Simulation summary

A neutral Si vacancy (next to 3 Ge and 1 Sn) in GeSi4Sn5 in Cm, No. 8 (30 atoms/cell) was studied in r²SCAN, where its density of states within about 0.4 eV of the Fermi level equals 0.216 states/eV per atom. NbSiC2 in P3m1 was studied in DFT-LDA, where its density of states within about 0.4 eV of the Fermi level equals 0.299 states/eV per atom. A neutral Si vacancy (site 3 of 3) in CGe2Si5 in Pmm2, No. 25 (32 atoms/cell) was studied in GGA-PBEsol, where its density of states within about 0.4 eV of the Fermi level equals 0.195 states/eV per atom. Within DFT-LDA, NOTiZr in R3m, No. 160 is found to have a density of states within about 0.4 eV of the Fermi level of 0.422 states/eV per atom. Within GGA-PBE, a neutral N vacancy (site 1 of 4) in N7Nb2Ti5 in C2/m, No. 12 (42 atoms/cell) is found to have a density of states within about 0.4 eV of the Fermi level of 0.438 states/eV per atom. The neutral Zr self-interstitial in alpha-zirconium in P6_3/mmc, No. 194 (36 atoms/cell) was studied in GGA-PBEsol, where its density of states within about 0.4 eV of the Fermi level equals 1.092 states/eV per atom. Within GGA-PBEsol, Ti replacing Hf (next to 2 C and 4 N) in CHf4N3 in Cmmm, No. 65 (substituted fraction x = 1/16) is found to have a density of states within about 0.4 eV of the Fermi level of 0.263 states/eV per atom. Within GGA-PBEsol, Ge replacing Al (next to 9 Al and 4 Rh) in Al6CuRh in P4/mmm, No. 123 (substituted fraction x = 1/24) (remark: doubtful) is found to have a density of states within about 0.4 eV of the Fermi level of 0.406 states/eV per atom. Within r²SCAN, Cd replacing Ga in AuGaLi2 in F-43m, No. 216 (substituted fraction x = 1/8) is found to have a density of states within about 0.4 eV of the Fermi level of 0.283 states/eV per atom. Within r2SCAN+D3(BJ)-ATM, a neutral S vacancy (site 1 of 4) in Mo3ReS8 in Pmm2, No. 25 (24 atoms/cell) (remark: doubtful) is found to have a density of states within about 0.4 eV of the Fermi level of 0.307 states/eV per atom. N replacing C (next to 3 Si and 1 Ta) in C2SiTa in R3m, No. 160 (substituted fraction x = 1/14) was studied in GGA-PBE, where its density of states within about 0.4 eV of the Fermi level equals 0.360 states/eV per atom. Within GGA-PBEsol, AuPd in R-3m, No. 166 ((0001) biaxial strain ε = +0.75% (a {111} plane of the underlying cubic structure)) (remark: doubtful: the average over energy may be far from the value at the Fermi level itself, and can even change the other way) is found to have a density of states within about 0.4 eV of the Fermi level of 0.665 states/eV per atom.